{"formula": "amorphous In-Ga-Zn oxide (In:Ga:Zn = 3:1:2)", "case": "In atom (neighbours O at 2.13, 2.22, 2.24, 2.27 and 2.48 Å; H at 1.74 Å; nearest metal Zn at 3.16 Å; 1.74 Å from the defect) at interstitial H (charge -1; as H on metal; nearest metals In at 1.7 Å, In at 3.1 Å, In at 3.3 Å, Ga at 3.6 Å and Zn at 3.7 Å)", "xc": "r2SCAN meta-GGA", "remark": "such values missed their lab check, which had only other elements; a learned potential made the glass; usually not the lowest form at this charge", "quadrupole coupling C_Q of ¹¹⁵In [MHz]": -453, "field-gradient asymmetry η": 0.44}
{"formula": "amorphous InGaZnO4 of low density (5.53 g/cm³)", "case": "In atom (bonded to 6 O at 2.09 to 2.29 Å), defect-free, quenched sample 3", "xc": "LAK on r2SCAN geometries", "remark": "such values missed their lab check, which had only other elements; a learned potential made the glass", "quadrupole coupling C_Q of ¹¹⁵In [MHz]": -229}
{"formula": "a-In-Zn-O (cation ratio In:Zn = 1:1)", "case": "In atom (bonded to 4 O; to 5 O without the defect; 2.29 Å from the defect) at an O vacancy (charge 0; the missing O was bonded to 4 In; nearest metals In at 1.7 Å, In at 2.2 Å, In at 2.3 Å, In at 2.6 Å and Zn at 3.1 Å)", "xc": "LAK on r2SCAN geometries", "remark": "such values missed their lab check, which had only other elements; a learned potential made the glass; includes a lasting rearrangement of the glass", "quadrupole coupling C_Q of ¹¹⁵In [MHz]": 153}
{"formula": "amorphous In-Ga-Zn oxide (In:Ga:Zn = 4:2:3)", "case": "In atom (bonded to 6 O at 2.05 to 2.48 Å), defect-free, quenched sample 6", "xc": "LAK on r2SCAN geometries", "remark": "such values missed their lab check, which had only other elements; a learned potential made the glass", "quadrupole coupling C_Q of ¹¹⁵In [MHz]": -258}